Calculated properties

Task: estimate the detailed balance with unit sticking on r2SCAN+rVV10//rev-vdW-DF2 result for NH3 adsorbed on Ni/Si-terminated NiSi(010) (axes b < a < c) (remark: the same calculation in rev-vdW-DF2 missed its lab check on binding energies).
Answer: lg(k_des/s⁻¹) at T = 200 °C 3.0, lg(k_des/s⁻¹) at T = 300 °C 5.2 and lg(k_des/s⁻¹) at T = 400 °C 6.8

Q: What does one-shot HSE06 on r2SCAN+rVV10 orbitals and geometries give for a slab model of the cubic HfO2 (100) surface (Fm-3m, free-standing, 8 cation layers) (adsorbates: none, symmetry: constrained) (remark: not checked against measurements; keeps its phase only while its symmetry is held)?
A: The E_surf (mean of both faces) is 2.52 J m⁻² and the ΔE vs. bulk monoclinic (P21/c) is 737.6 meV per cation.